DFT results

| formula | symmetry | case | method | remark | result |
|---|---|---|---|---|---|
| tetragonal TaPd5Zn4 | No. 123 | - | r2SCAN-L | - | near-Fermi-level density of states (DOS, window half-width ≈ 0.2 eV) 0.341 states/eV per atom |
| Hf2SiGeO8 | I-4m2 | - | PBEsol | - | cell volume per atom 11 Å3/atom |
| Ta6Al7 | R-3m | -3% uniaxial strain along [11-20], other dimensions held | PET-OMat-S (machine-learned potential) | - | E(ε) − E(0) 14.01 meV per atom; uniaxial tensile stress (negative in compression) -9.607 GPa |
| rhombohedral ordered In0.5Al0.5Sb | No. 160 | -2% isotropic strain within the (0001) plane | r2SCAN | - | mh* (harmonic average over directions) 0.134 m₀; E(ε) − E(0) 8.904 meV per atom; average of the two in-plane principal stresses (tension taken as positive) -2.277 GPa |
| tetragonal VRe8 | No. 139 | - | r2SCAN | - | ρ_calc 19.44 g/cm³; mean NN distance 2.642 Å; lattice constant a 9.265 Å; lattice constant c 3.065 Å; average Re-site bond length (8 nearest neighbors) 2.674 Å |
| tetragonal Rb2TeCl4Br2 | No. 139 | [110] axis strained uniaxially by +1.6% | HSE06 | - | lattice constant a 7.560 Å; lattice constant c 10.62 Å; ρ_calc 3.283 g/cm³; mean NN distance 2.841 Å; shortest bond length from Te to its first coordination sphere 2.532 Å; maximum distance from Te to its first-shell neighbors 2.697 Å |
| tetragonal AgAlSe2 (silver aluminum diselenide) | No. 84 | - | r2SCAN | - | E_form -0.7 eV/atom |
| hexagonal La3O | No. 182 | - | r2SCAN+SOC | - | near-Fermi-level density of states (DOS, window half-width ≈ 0.2 eV) 1.074 states/eV per atom |
| Cu2TlBSe4 | Ama2 | - | PET-OMat-S (machine-learned potential) | - | E_form -0.1 eV/atom |
| BaZnGa2Cd | I-4m2 | - | r2SCAN | doubtful | average Cd-site bond length (4 nearest neighbors) 2.736 Å |
| trigonal LaNiO6Br | No. 149 | in the unit cell of LaNiO6I | HSE06 | - | B0 103 GPa |
| tetragonal ZrIr6Al | No. 123 | [001] axis strained uniaxially by +2% | BLYP | - | near-Fermi-level density of states (DOS, window half-width ≈ 0.2 eV) 0.886 states/eV per atom |
| cubic MgZrIrIn | No. 216 | - | LDA | without LO-TO splitting | highest phonon wavenumber at q = 0 (without LO–TO splitting) 303 1/cm |
| Ag2HgSiS2Se2 | C2 | - | PBEsol | doubtful: the gap is so narrow that the bands may be inverted | electron band mass 0.10 m₀ |
| trigonal K2TiN2 | No. 164 | +2.4% biaxial (0001) strain at constant perpendicular cell length | rev-vdW-DF2 | - | near-Fermi-level density of states (DOS, window half-width ≈ 0.2 eV) 0.484 states/eV per atom; E(ε) − E(0) 11.38 meV per atom; average of the two in-plane principal stresses (tension taken as positive) 3.892 GPa |
| tetragonal Ta2CoCu | No. 139 | - | EAM (force field) | without LO-TO splitting | highest phonon wavenumber at q = 0 (without LO–TO splitting) 254 1/cm |
| tetragonal Ca3Ag2Ga | No. 123 | - | HSE06 | - | near-Fermi-level density of states (DOS, window half-width ≈ 0.2 eV) 0.568 states/eV per atom |
| rhombohedral BaAl2ZrO6 | No. 148 | - | HSE06 | - | calculated smallest direct gap 5.611 eV; median optical transition energy E_med 11.73 eV |
| triclinic C6H2B2Cl2O4 | No. 2 | - | rVV10 | - | E_form -0.9 eV/atom |
| monoclinic TiSn3S4Te4 | No. 5 | -1.5% isotropic strain within the (100) plane | r2SCAN | - | maximum distance from S to its first-shell neighbors 2.661 Å; ε⊥ (normal to the (100) plane) 1.777 % |
| tetragonal LiAgB2S4 | No. 82 | +2.25% shear deformation between [110] and [001] | GLLB-SC | - | electron band mass 0.46 m₀ |
| L10 PtFe | P4/mmm | +1.6% biaxial strain in the (001) plane, other dimensions held | PBEsol | not the ground state | mean NN distance 2.664 Å; shortest bond length from Fe to its first coordination sphere 2.664 Å; maximum distance from Fe to its first-shell neighbors 2.746 Å |
| BaPtTeO6 | P312 | - | PBEsol | - | electron band mass 1.23 m₀ |
| rhombohedral ZnGeN2 (zinc germanium nitride) | No. 160 | - | PBEsol | - | elastic stiffness constant C44 70.23 GPa; VRH Poisson's ratio 0.294; longitudinal acoustic velocity (polycrystalline average) 6.752 km s⁻¹; polycrystalline shear wave velocity 3.645 km s⁻¹; ΘD (elastic) 535.9 K |
| triclinic C8H6N2O2Te4 | No. 2 | - | r2SCAN+D3(BJ) | - | cell volume per atom 15 Å3/atom |
| Ca2Pt2Al | Immm | +1.5% uniaxial strain along [001] | WC | - | near-Fermi-level density of states (DOS, window half-width ≈ 0.2 eV) 0.417 states/eV per atom |
| Pb2GeO4 | I4/mmm | - | DD-RSH-CAM | - | calculated smallest direct gap 3.654 eV; median optical transition energy E_med 7.437 eV |
| rhombohedral CrSiS3 | No. 148 | - | PBE0 | not the ground state | calculated energy band gap 2.8 eV |
| tetragonal MnW3Co8 | No. 115 | in the unit cell of NbW3Co8 | PBEsol | - | near-Fermi-level density of states (DOS, window half-width ≈ 0.4 eV) 1.483 states/eV per atom; spin polarization P close to the Fermi level -22.15 %; highest spin moment of any atom 2.981 Bohr magnetons |
| rhombohedral TlUF6 | No. 148 | - | PBEsol | - | cell volume per atom 17 Å3/atom |
| monoclinic NbMo2S3Te2Se | No. 8 | - | r2SCAN+rVV10+SOC | doubtful: it includes the strain energy of another functional's geometry | E_form -0.8 eV/atom |
| SrPdBr6 | R-3 | - | PET-OMat-S (machine-learned potential) | - | B0 18 GPa |